First-principles data

formula  space group  functional  remark  mixing energy relative to TaPd and VPd in the P4/nmm structure [meV per atom]
tetragonal TaV3Pd4  I4mm  DFT (LDA)  doubtful: it includes the strain energy of another functional's geometry  19.92